Computed values

Calculations on a neutral Sn atom on Si's site in clean Si(001)-2×1, calculated in a cell of four dimers (surface supercell of 1.18 nm²) with r2SCAN+rVV10 yield a mean Sn–host bond length with Sn in the top atomic layer of 2.68 Å, an average Sn–host bond length for Sn in the second atomic layer of 2.59 Å, a mean length of the Sn atom's bonds to the host (in the third atomic layer (between the dimer rows)) of 2.56 Å, a mean length of the Sn atom's bonds to the host (in the third atomic layer (under a dimer row)) of 2.75 Å, a mean length of the Sn atom's bonds to the host (in the fourth atomic layer (between the dimer rows)) of 2.55 Å and a mean length of the Sn atom's bonds to the host (in the fourth atomic layer (under a dimer row)) of 2.53 Å.